Calculations on NbLi3S4 (#217) with HSE06 hybrid DFT yield a calculated Eg (direct) of 2.28 eV and a bandgap calculated with spin–orbit coupling (SOC) of 2.24 eV.